Computed values

* CdTe (cadmium telluride), C<sub>i</sub> migration, zinc-blende, q = 0, unpaired electrons: 2: HSE06 (remark: If the spin changes on the way, to 0 unpaired electrons, the barrier in r2SCAN could be as low as 0.78 eV; If the spin changes on the way, to 0 unpaired electrons, the barrier in HSE06 could be as low as 0.80 eV; In earlier runs, with structures that HSE06 relaxed itself, its barrier was 1.00 eV, so r2SCAN's may not suit this or the later methods; this method missed its lab check) migration barrier (in all three dimensions) 1.12 eV
* Si (silicon), Ta<sub>i</sub> migration, diamond-cubic, q = +1, unpaired electrons: 2: HSE06 migration barrier (in all three dimensions) 2.32 eV
* BN (boron nitride), Al<sub>i</sub> migration, hexagonal, q = +3: RPA+ on r2SCAN's orbitals (remark: this method missed its lab check) migration barrier (within the (0 0 1) plane) 0.48 eV
* cubic Y<sub>2</sub>O<sub>3</sub> (yttria) [Ia-3], C<sub>i</sub> migration, bixbyite, q = -2: HSE06 migration barrier (along [0 1 0]) 1.78 eV
* Ga2O3, Fe migration by the interstitial mechanism, β-phase, charge +2, unpaired electrons: 4: RPA+ on r2SCAN's orbitals (remark: this method missed its lab check) migration barrier (along [0 1 0]) 0.11 eV
* hexagonal SiC (silicon carbide) [P6<sub>3</sub>mc], Pt<sub>i</sub> migration, 4H, q = +2: r2SCAN migration barrier (within the (0 0 1) plane) 1.91 eV, upper bound on the migration barrier (in all three dimensions) 2.95 eV
* tetragonal GeO<sub>2</sub> (germania) [P4<sub>2</sub>/mnm], Zr<sub>i</sub> migration, rutile, q = +4: r2SCAN (remark: In r2SCAN a form with the displaced host atom further from the guest, or the host further rearranged, lies up to 0.6 eV below the lowest compact form) migration barrier (in all three dimensions) 1.96 eV
* HfO2, K migration by the interstitial mechanism, polar orthorhombic, charge +1: r2SCAN (remark: this method missed its lab check) migration barrier (along [1 0 0]) 1.64 eV
* rhombohedral Al<sub>2</sub>O<sub>3</sub> (aluminum oxide) [R-3c], Cl–vacancy pair moving on the O sublattice, corundum, q = +3: HSE06 migration barrier (in all three dimensions) 2.24 eV, top of the highest hop in which the guest moves 1.17 eV
* BeO [P63mc], Au migration by the interstitial mechanism, wurtzite, charge -1: r2SCAN (remark: In r2SCAN a form with the displaced host atom further from the guest, or the host further rearranged, lies up to 0.3 eV below the lowest compact form) migration barrier (within the (0 0 1) plane) 1.32 eV, upper bound on the migration barrier (in all three dimensions) 1.72 eV
* tetragonal SnO<sub>2</sub> (stannic oxide) [P4<sub>2</sub>/mnm], Mg–vacancy pair moving on the Sn sublattice, rutile, q = -6: HSE06 (remark: r2SCAN's barrier changed by -0.51 eV from the smaller supercell to the larger, so it may not be converged in the cell's size; The guest and the vacancy have formal charges of one sign, so they may repel, and be kept together only by the definition; In r2SCAN a form with the empty site further from the guest, or the host further rearranged, lies up to 1.0 eV below the lowest compact form; In r2SCAN, at the lowest form, a mostly filled level lies 0.35 eV above the host's conduction edge, so with that method's gap the defect may not hold this charge there) migration barrier (in all three dimensions) 1.75 eV, top of the highest hop in which the guest moves 1.65 eV
* C (carbon), Zn<sub>i</sub> migration, diamond-cubic, q = +2: r2SCAN migration barrier (in all three dimensions) 0.65 eV